According to MACE-MPA-0 (machine-learned potential), Mo2InGaO8 (Imm2) has a bulk modulus B of 188 GPa.